Computed values

Crystal & Space group & Case & Method & Remark & Mean atomic volume [A^3/atom] \\
\hline
trigonal AgCoNi & P3m1, No. 156 & - & vdW-DF & doubtful & 14 \\
trigonal CGe2HfSi2 & P3m1, No. 156 & - & revPBE & - & 20 \\
monoclinic B4ReTc & C2/m, No. 12 & (001) biaxial strain, ε = -0.75% & DFT (PBEsol) & - & 9 \\
beta-germanium(IV) nitride & P6_3/m, No. 176 & uniaxial [1-100] strain of +1.2% & MACE-MPA-0+D3(BJ) (machine-learned potential) & - & 13 \\
hexagonal ordered Ta0.5Nb0.5C & P-6, No. 174 & - & DFT (PBEsol) & - & 12 \\
monoclinic ordered Ge0.5SiSn0.5C & Cm, No. 8 & uniaxial [001] strain of -1% & PET-OMAD-S (machine-learned potential) & - & 15 \\
LaY2AlO6 & Pmn21 & - & r2SCAN meta-GGA & - & 14 \\
orthorhombic CoS3Tm & Pnma, No. 62 & - & DFT (PBE) & - & 17 \\